Simulation summary

amorphous InGaZnO4, Zn atom (bonded to 4 O; 3.77 Å from the defect) at an O vacancy (charge 0; the missing O was bonded to 1 In and 2 Zn; nearest metals Zn at 1.9 Å, In at 1.9 Å, Zn at 2.3 Å, Ga at 2.8 Å and Ga at 3.0 Å)
functional: HSE06 on r²SCAN geometries
remark: such values missed their lab check; a learned potential made the glass
nuclear quadrupole coupling constant C_Q of ⁶⁷Zn: -16.1 MHz